{"formula": "ordered MgSe0.5Te0.5", "sg": "R-3m, #166", "xc": "PET-OMat-S (machine-learned potential)", "G_VRH [GPa]": 35.03, "polycrystalline Young's modulus (Hill) [GPa]": 86.01, "elastic stiffness coefficient c11 [GPa]": 99.83, "elastic stiffness coefficient c12 [GPa]": 29.59, "elastic stiffness coefficient c13 [GPa]": 29.08, "elastic stiffness coefficient c33 [GPa]": 98.26}
{"formula": "RaSrSTe", "sg": "R3m, #160", "case": "ε_[0001] = +2%, uniaxial", "xc": "B3LYP", "computed bandgap [eV]": 2.95}